DFT results

Crystal  Space group  Case  Functional  Remark  Result
Na$_{3}$AsSe$_{3}$  P2$_{1}$3  under biaxial strain of +2.4% in the (001) plane  GGA-PBEsol  -  crystallographic density D$_{x}$ 3.599 g/cm3; mean nearest-neighbor separation 2.651 Å; smallest first-neighbour distance of selenium 2.417 Å; longest Se–neighbour distance in the first coordination sphere 2.421 Å; strain perpendicular to the (001) plane -1.875 %
ordered AgTa$_{0.5}$Nb$_{0.5}$O$_{3}$  C2/c  -  GGA-PBEsol  doubtful: it includes the strain energy of another functional's geometry  formation energy from the elements -1.95 eV per atom
NaP$_{2}$SbSe$_{6}$  C2  -  MACE-MPA-0+D3(BJ) (machine-learned potential)  -  formation energy from the elements -0.35 eV per atom
Zr$_{2}$AgLaO$_{6}$  P4/mmm  under 8 GPa pressure  optB88-vdW  -  computed minimum vertical band gap 1.575 eV